Calculated properties

formula  space group  method  result
Mg2Al3VS8  R-3m  r2SCAN  me* (DOS) 6.3 mₑ; effective density of states in the conduction band at 300 K 4e+20 per cm³; E(next same-spin CB) − E(lowest CB) 0.96 eV; mh 9.4 mₑ; hole density-of-states effective mass 7.3 mₑ; hole effective density of states (Nv) at 300 K 4.9e+20 per cm³
C11H19N3O3  P1  r²SCAN+rVV10  me* (DOS) 4.7 mₑ; effective density of states in the conduction band at 300 K 2.6e+20 per cm³; energy offset of the second conduction band from the first 0.20 eV; mh 11 mₑ; hole density-of-states effective mass 9.5 mₑ; hole effective density of states (Nv) at 300 K 7.3e+20 per cm³
CsNdTe2  R-3m, No. 166  r²SCAN+rVV10  me* (DOS) 1.2 mₑ; effective density of states in the conduction band at 300 K 3.4e+19 per cm³; energy offset of the second conduction band from the first 2.01 eV; mh 0.56 mₑ; hole density-of-states effective mass 1.1 mₑ; hole effective density of states (Nv) at 300 K 2.9e+19 per cm³
K2Er4Cu4S9  C2/m, No. 12  r2SCAN  me* (DOS) 1.2 mₑ; effective density of states in the conduction band at 300 K 3.4e+19 per cm³; energy offset of the second conduction band from the first 0.67 eV; mh 1.0 mₑ; hole density-of-states effective mass 1.2 mₑ; hole effective density of states (Nv) at 300 K 3.4e+19 per cm³